| formula | system | method | remark | result |
|---|---|---|---|---|
| a 5-atom Ru cluster on α-cristobalite SiO2(101) with 4.9 NH2 per nm² | lowest heaped or upright form | r²SCAN+rVV10 | may include a change of the surface itself; the surface is metastable, as it has a lower form | shortest Ru-Ru distance within the cluster 2.25 Å; shortest distance to a surface N atom 2.24 Å; net Bader charge on the cluster -0.13 e; net Hirshfeld spin moment on the cluster 2.0 μB; adhesion energy against the free cluster frozen in this shape (positive if bound) 3.20 eV |
| supported Ru_6 cluster on bare c-TaN(100) with a distorted substrate | lowest heaped or upright form | GGA-PBEsol | a soft, vacancy-free slab, unlike the real crystal | shortest Ru-Ru distance within the cluster 2.43 Å; shortest distance to a surface N atom 1.97 Å; net Bader charge on the cluster -1.15 e; net Hirshfeld spin moment on the cluster 0.0 μB; adhesion energy against the free cluster frozen in this shape (positive if bound) 16.52 eV |
| cluster of 6 Ru atoms on Ti(0001) | lowest heaped or upright form | GGA-PBEsol | the program warned about an electronic state; the slab's magnetism may be an artefact | shortest Ru-Ru distance within the cluster 2.35 Å; shortest distance to a surface Ti atom 2.29 Å; net Hirshfeld spin moment on the cluster 3.5 μB; adhesion energy against the free cluster frozen in this shape (positive if bound) 14.52 eV |
| ruthenium cluster (n = 6) on a bare ZrN(100) substrate | lowest heaped or upright form | r²SCAN+rVV10 | - | shortest Ru-Ru distance within the cluster 2.47 Å; shortest distance to a surface N atom 2.01 Å; net Bader charge on the cluster -2.19 e; net Hirshfeld spin moment on the cluster 3.8 μB; adhesion energy against the free cluster frozen in this shape (positive if bound) 16.26 eV |
| Ru_2 on monolayer h-BN | lowest heaped or upright form | r²SCAN+rVV10 | - | shortest Ru-Ru distance within the cluster 2.15 Å; shortest distance to a surface N atom 2.20 Å; net Bader charge on the cluster 0.06 e; net Hirshfeld spin moment on the cluster 3.9 μB; adhesion energy against the free cluster frozen in this shape (positive if bound) 1.00 eV |
| Ru_4 on bare wz-ZnO(101̄0) | lowest flat-lying form | r²SCAN+rVV10 | its magnetic state differs between methods | shortest Ru-Ru distance within the cluster 2.22 Å; shortest distance to a surface O atom 2.16 Å; net Bader charge on the cluster 0.84 e; net Hirshfeld spin moment on the cluster 6.8 μB; adhesion energy against the free cluster frozen in this shape (positive if bound) 5.73 eV |
| supported Ru_2 cluster on hydroxylated α-Al₂O₃(0001) at a bridging-OH density of 15.3 nm⁻² | lowest heaped or upright form | r²SCAN+rVV10 | - | shortest Ru-Ru distance within the cluster 2.14 Å; shortest distance to a surface O atom 2.10 Å; net Bader charge on the cluster -0.05 e; net Hirshfeld spin moment on the cluster 4.0 μB; adhesion energy against the free cluster frozen in this shape (positive if bound) 1.84 eV |
| a 5-atom Ru cluster on bare RuAl(110) | lowest heaped or upright form | GGA-PBEsol | - | shortest Ru-Ru distance within the cluster 2.37 Å; shortest distance to a surface Ru atom 2.40 Å; net Bader charge on the cluster -1.68 e; net Hirshfeld spin moment on the cluster 0.0 μB; adhesion energy against the free cluster frozen in this shape (positive if bound) 14.14 eV |
| 4-atom Ru cluster on the unpassivated (001) surface of β-Mo₂N-type tetragonal W₂N | lowest flat-lying form | GGA-PBEsol | the surface is metastable, as it has a lower form | shortest Ru-Ru distance within the cluster 2.64 Å; shortest distance to a surface N atom 1.89 Å; net Bader charge on the cluster -1.72 e; net Hirshfeld spin moment on the cluster 0.0 μB; adhesion energy against the free cluster frozen in this shape (positive if bound) 19.89 eV |
| cluster of 2 Ru atoms on Pt(111) | lowest flat-lying form | r²SCAN+rVV10 | its magnetic state differs between methods | shortest Ru-Ru distance within the cluster 2.35 Å; shortest distance to a surface Pt atom 2.47 Å; net Bader charge on the cluster 0.71 e; net Hirshfeld spin moment on the cluster 4.0 μB; adhesion energy against the free cluster frozen in this shape (positive if bound) 7.15 eV |
| ruthenium cluster (n = 3) on a bare GaAs(110) substrate | lowest form found, including any reaction with the surface | r²SCAN+rVV10 | an atom lies within the surface; it reacts with the surface, and a lower structure may well be missing | shortest Ru-Ru distance within the cluster 2.68 Å; shortest distance to a surface As atom 2.33 Å; net Bader charge on the cluster -0.70 e; net Hirshfeld spin moment on the cluster 0.0 μB; adhesion energy against the free cluster frozen in this shape (positive if bound) 11.58 eV |
| Ru2 cluster adsorbed on graphene | lowest heaped or upright form | r²SCAN+rVV10 | - | shortest Ru-Ru distance within the cluster 2.15 Å; shortest distance to a surface C atom 2.20 Å; net Bader charge on the cluster 0.22 e; net Hirshfeld spin moment on the cluster 2.1 μB; adhesion energy against the free cluster frozen in this shape (positive if bound) 1.41 eV |
| 5-atom Ru cluster on CH₃-covered Si(111) with full coverage of one CH₃ on each top-layer Si atom | lowest heaped or upright form | r²SCAN+rVV10 | - | shortest Ru-Ru distance within the cluster 2.24 Å; shortest distance to a surface H atom 1.94 Å; net Bader charge on the cluster 0.13 e; net Hirshfeld spin moment on the cluster 0.1 μB; adhesion energy against the free cluster frozen in this shape (positive if bound) 1.55 eV |
| a 2-atom Ru cluster on Ru(0001) | lowest flat-lying form | r²SCAN+rVV10 | - | shortest Ru-Ru distance within the cluster 2.53 Å; shortest distance to a surface Ru atom 2.34 Å; net Bader charge on the cluster -0.07 e; net Hirshfeld spin moment on the cluster 0.0 μB; adhesion energy against the free cluster frozen in this shape (positive if bound) 8.46 eV |
| a 2-atom Ru cluster on bare α-MoO3(010) | lowest heaped or upright form | r²SCAN+rVV10 | may include a change of the surface itself; an atom lies within the surface | shortest Ru-Ru distance within the cluster 2.59 Å; shortest distance to a surface O atom 1.95 Å; net Bader charge on the cluster 1.91 e; net Hirshfeld spin moment on the cluster 0.0 μB; adhesion energy against the free cluster frozen in this shape (positive if bound) 6.31 eV |
| Ru_6 on clean monoclinic HfO₂(1̄11) | lowest flat-lying form | r²SCAN+rVV10 | - | shortest Ru-Ru distance within the cluster 2.24 Å; shortest distance to a surface O atom 2.00 Å; net Bader charge on the cluster 0.27 e; net Hirshfeld spin moment on the cluster 0.1 μB; adhesion energy against the free cluster frozen in this shape (positive if bound) 8.11 eV |
| cluster of 6 Ru atoms on Ta(110) | lowest heaped or upright form | r²SCAN+rVV10 | - | shortest Ru-Ru distance within the cluster 2.45 Å; shortest distance to a surface Ta atom 2.41 Å; net Bader charge on the cluster -3.64 e; net Hirshfeld spin moment on the cluster 3.9 μB; adhesion energy against the free cluster frozen in this shape (positive if bound) 23.69 eV |
| a 6-atom Ru cluster on bare β-Mo2N(001) | lowest heaped or upright form | GGA-PBEsol | - | shortest Ru-Ru distance within the cluster 2.40 Å; shortest distance to a surface N atom 1.96 Å; net Bader charge on the cluster -1.27 e; net Hirshfeld spin moment on the cluster 0.0 μB; adhesion energy against the free cluster frozen in this shape (positive if bound) 18.71 eV |
| Ru_4 on single-layer WSe₂ | lowest heaped or upright form | r²SCAN+rVV10 | - | shortest Ru-Ru distance within the cluster 2.41 Å; shortest distance to a surface Se atom 2.32 Å; net Bader charge on the cluster 0.36 e; net Hirshfeld spin moment on the cluster 1.6 μB; adhesion energy against the free cluster frozen in this shape (positive if bound) 3.59 eV |
| cluster of 3 Ru atoms on Ir(111) | lowest heaped or upright form | r²SCAN+rVV10 | - | shortest Ru-Ru distance within the cluster 2.26 Å; shortest distance to a surface Ir atom 2.44 Å; net Bader charge on the cluster 0.54 e; net Hirshfeld spin moment on the cluster 1.5 μB; adhesion energy against the free cluster frozen in this shape (positive if bound) 8.40 eV |
| cluster of 6 Ru atoms on Co(0001) | lowest heaped or upright form | RPBE | - | shortest Ru-Ru distance within the cluster 2.43 Å; shortest distance to a surface Co atom 2.42 Å; net Bader charge on the cluster -0.30 e; net Hirshfeld spin moment on the cluster 1.5 μB; adhesion energy against the free cluster frozen in this shape (positive if bound) 11.02 eV |
| ruthenium cluster (n = 6) on a bare IrO₂(110) substrate | lowest flat-lying form | r²SCAN+rVV10 | may include a change of the surface itself; the thin slab distorts | shortest Ru-Ru distance within the cluster 2.35 Å; shortest distance to a surface O atom 2.02 Å; net Bader charge on the cluster 2.79 e; net Hirshfeld spin moment on the cluster 0.5 μB; adhesion energy against the free cluster frozen in this shape (positive if bound) 16.56 eV |
| ruthenium cluster (n = 6) on a bare NiAl(110) substrate | lowest heaped or upright form | r²SCAN+rVV10 | its magnetic state differs between methods | shortest Ru-Ru distance within the cluster 2.47 Å; shortest distance to a surface Al atom 2.36 Å; net Bader charge on the cluster -2.26 e; net Hirshfeld spin moment on the cluster 9.2 μB; adhesion energy against the free cluster frozen in this shape (positive if bound) 13.58 eV |
| 3-atom Ru cluster on bare NiSi(010), in the setting Pnma, whose b is the shortest axis | lowest form found, including any reaction with the surface | r²SCAN+rVV10 | may include a change of the surface itself; it reacts with the surface, and a lower structure may well be missing; the thin slab distorts; the surface is metastable, as it has a lower form | shortest Ru-Ru distance within the cluster 2.87 Å; shortest distance to a surface Si atom 2.28 Å; net Bader charge on the cluster -2.27 e; net Hirshfeld spin moment on the cluster 0.0 μB; adhesion energy against the free cluster frozen in this shape (positive if bound) 18.10 eV |